Simulation summary

Compound  Symmetry  Theory  Result
HfZrB₄  Immm  r2SCAN  Vzz(Hf) 10.8 ×10²¹ V/m²; hafnium electric field gradient (EFG) asymmetry parameter 0.08; absolute value of eQV_zz/h at the hafnium nucleus 877 MHz; Hf NQR frequency ν_NQR (highest line) 188 MHz; Vzz(Zr) 4.15 ×10²¹ V/m²; zirconium electric field gradient (EFG) asymmetry parameter 0.10
YMgScSe4  Imma  r²SCAN+SOC  spin-orbit splitting energy Δ0 of the valence band 0.40 eV; valence-band spin splitting Δv 0.00 meV; valence-band spin-splitting coefficient α 0.00 eV Å; conduction-band spin splitting Δc 0.00 meV; spin-splitting coefficient αCB 0.00 eV Å